{"compound": "ferroelectric LiNbO3", "system": "In_Nb", "method": "r2SCAN with HSE06 band edges + a polaron self-interaction correction", "remark": "such peaks were too low in GaN", "emission peak if radiative (electron capture at charge -1) [eV]": 2.27}
{"compound": "gaseous Hf(NEt2)3", "system": "name: tris(diethylamido)hafnium", "method": "B2GP-PLYP-D3(BJ)//ωB97X-D3(BJ)", "remark": "not checked against measurements; more diffuse functions might bind the anion more", "adiabatic electron affinity [eV]": 0.07, "anion vertical detachment energy [eV]": 0.10}